Bi2Si3O9 (P6_3/m)
functional: r²SCAN
ν of the strongest IR band: 957 1/cm
integrated IR intensity (strongest peak): 3530 km/mol
sum of IR intensities: 12845 km/mol
highest polar LO phonon frequency: 1101 1/cm

potassium metathioborate (R-3c)
functional: r²SCAN
ν of the strongest IR band: 881 1/cm
integrated IR intensity (strongest peak): 1079 km/mol
sum of IR intensities: 1417 km/mol
highest polar LO phonon frequency: 930 1/cm

kyanite (Al2SiO5) (P-1)
functional: r²SCAN
ν of the strongest IR band: 938 1/cm
integrated IR intensity (strongest peak): 556 km/mol
sum of IR intensities: 6524 km/mol
highest polar LO phonon frequency: 1095 1/cm

Ba3Fe3TaSi2O14 (P321)
functional: r²SCAN+U and HSE06
ν of the strongest IR band: 542 1/cm
integrated IR intensity (strongest peak): 4430 km/mol
sum of IR intensities: 20638 km/mol
highest polar LO phonon frequency: 1014 1/cm

BaGaAlTe4 (P4/nbm)
functional: r²SCAN+rVV10 and r²SCAN
ν of the strongest IR band: 333 1/cm
integrated IR intensity (strongest peak): 487 km/mol
sum of IR intensities: 1612 km/mol
highest polar LO phonon frequency: 354 1/cm

Sm2O2(CN2) (P-3m1)
functional: r²SCAN
ν of the strongest IR band: 2117 1/cm
integrated IR intensity (strongest peak): 3961 km/mol
sum of IR intensities: 7885 km/mol
highest polar LO phonon frequency: 2214 1/cm

tricalcium borate (R-3c)
functional: r²SCAN
ν of the strongest IR band: 1234 1/cm
integrated IR intensity (strongest peak): 3225 km/mol
sum of IR intensities: 7956 km/mol
highest polar LO phonon frequency: 1370 1/cm

BaSr4O5 (C2/m)
functional: r²SCAN
ν of the strongest IR band: 183 1/cm
integrated IR intensity (strongest peak): 1726 km/mol
sum of IR intensities: 6563 km/mol
highest polar LO phonon frequency: 465 1/cm

Cu2MgSiTe3S (Cm)
functional: r²SCAN+rVV10 and r²SCAN
ν of the strongest IR band: 434 1/cm
integrated IR intensity (strongest peak): 507 km/mol
sum of IR intensities: 1856 km/mol
highest polar LO phonon frequency: 452 1/cm

Rb2As3 (Fmmm)
functional: r²SCAN+rVV10 and r²SCAN
ν of the strongest IR band: 81 1/cm
integrated IR intensity (strongest peak): 60.8 km/mol
sum of IR intensities: 236 km/mol
highest polar LO phonon frequency: 277 1/cm

Mn4Ta2O9 (P-3c1)
functional: r²SCAN+U and HSE06
ν of the strongest IR band: 589 1/cm
integrated IR intensity (strongest peak): 2776 km/mol
sum of IR intensities: 13171 km/mol
highest polar LO phonon frequency: 770 1/cm

BaAs2 (Pc)
functional: r²SCAN+rVV10 and r²SCAN
ν of the strongest IR band: 115 1/cm
integrated IR intensity (strongest peak): 72.5 km/mol
sum of IR intensities: 349 km/mol
highest polar LO phonon frequency: 246 1/cm

BaNb2Xe5F22 (Fmmm)
functional: r²SCAN
ν of the strongest IR band: 621 1/cm
integrated IR intensity (strongest peak): 1252 km/mol
sum of IR intensities: 7995 km/mol
highest polar LO phonon frequency: 670 1/cm

barium metaantimonate (P-31m)
functional: r²SCAN
ν of the strongest IR band: 503 1/cm
integrated IR intensity (strongest peak): 1897 km/mol
sum of IR intensities: 5345 km/mol
highest polar LO phonon frequency: 681 1/cm

Ba4TeS3 (Cmmm)
functional: r²SCAN+rVV10 and r²SCAN
ν of the strongest IR band: 141 1/cm
integrated IR intensity (strongest peak): 649 km/mol
sum of IR intensities: 2585 km/mol
highest polar LO phonon frequency: 238 1/cm

Ag2CdGeS4 (Pmn2_1)
functional: r²SCAN
ν of the strongest IR band: 357 1/cm
integrated IR intensity (strongest peak): 359 km/mol
sum of IR intensities: 1905 km/mol
highest polar LO phonon frequency: 402 1/cm

Zr4O5N2 (I4cm)
functional: r²SCAN
ν of the strongest IR band: 369 1/cm
integrated IR intensity (strongest peak): 2783 km/mol
sum of IR intensities: 16409 km/mol
highest polar LO phonon frequency: 749 1/cm

NaNbS2 (P6_3/mmc)
functional: r²SCAN
ν of the strongest IR band: 236 1/cm
integrated IR intensity (strongest peak): 149 km/mol
sum of IR intensities: 284 km/mol
highest polar LO phonon frequency: 417 1/cm

melilite-type Ca2BeSi2O7
functional: r²SCAN
ν of the strongest IR band: 456 1/cm
integrated IR intensity (strongest peak): 1288 km/mol
sum of IR intensities: 8284 km/mol
highest polar LO phonon frequency: 1107 1/cm

magnesium gallium sulfide (I-4)
functional: r²SCAN
ν of the strongest IR band: 338 1/cm
integrated IR intensity (strongest peak): 1452 km/mol
sum of IR intensities: 2413 km/mol
highest polar LO phonon frequency: 410 1/cm

AgScSeS (R3m)
functional: r²SCAN
ν of the strongest IR band: 237 1/cm
integrated IR intensity (strongest peak): 1193 km/mol
sum of IR intensities: 1859 km/mol
highest polar LO phonon frequency: 370 1/cm

Zn2TiON2 (Cmc2_1)
functional: r²SCAN
ν of the strongest IR band: 698 1/cm
integrated IR intensity (strongest peak): 1812 km/mol
sum of IR intensities: 5972 km/mol
highest polar LO phonon frequency: 846 1/cm

Sr2AlVO5 (Ima2)
functional: r²SCAN+U and HSE06
ν of the strongest IR band: 316 1/cm
integrated IR intensity (strongest peak): 1252 km/mol
sum of IR intensities: 7531 km/mol
highest polar LO phonon frequency: 878 1/cm

tolbachite (copper dichloride)
functional: r²SCAN+rVV10 and HSE06
ν of the strongest IR band: 282 1/cm
integrated IR intensity (strongest peak): 166 km/mol
sum of IR intensities: 259 km/mol
highest polar LO phonon frequency: 327 1/cm

iron(II) orthosilicate (R-3)
functional: r²SCAN+U and HSE06
ν of the strongest IR band: 815 1/cm
integrated IR intensity (strongest peak): 1999 km/mol
sum of IR intensities: 5064 km/mol
highest polar LO phonon frequency: 959 1/cm

CuMn2(PO4)2 (P-1)
functional: r²SCAN+U and HSE06
ν of the strongest IR band: 952 1/cm
integrated IR intensity (strongest peak): 1962 km/mol
sum of IR intensities: 8135 km/mol
highest polar LO phonon frequency: 1161 1/cm

cobalt zirconium hexafluoride (R-3m)
functional: r²SCAN+U and HSE06
ν of the strongest IR band: 514 1/cm
integrated IR intensity (strongest peak): 1609 km/mol
sum of IR intensities: 3053 km/mol
highest polar LO phonon frequency: 655 1/cm

BaAgTeF (P4/nmm)
functional: r²SCAN+rVV10 and r²SCAN
ν of the strongest IR band: 202 1/cm
integrated IR intensity (strongest peak): 337 km/mol
sum of IR intensities: 906 km/mol
highest polar LO phonon frequency: 319 1/cm

Bi3O2Se3 (I4/mmm)
functional: r²SCAN+rVV10 and r²SCAN
ν of the strongest IR band: 219 1/cm
integrated IR intensity (strongest peak): 3560 km/mol
sum of IR intensities: 8846 km/mol
highest polar LO phonon frequency: 480 1/cm

DyVO4 (I41/amd)
functional: r²SCAN
ν of the strongest IR band: 796 1/cm
integrated IR intensity (strongest peak): 2803 km/mol
sum of IR intensities: 5580 km/mol
highest polar LO phonon frequency: 970 1/cm

Cs2Al2Si3O10 (Fdd2)
functional: r²SCAN
ν of the strongest IR band: 962 1/cm
integrated IR intensity (strongest peak): 1262 km/mol
sum of IR intensities: 10407 km/mol
highest polar LO phonon frequency: 1128 1/cm

Zr3Ni4Bi4 (I-42m)
functional: r²SCAN
ν of the strongest IR band: 222 1/cm
integrated IR intensity (strongest peak): 1123 km/mol
sum of IR intensities: 2615 km/mol
highest polar LO phonon frequency: 239 1/cm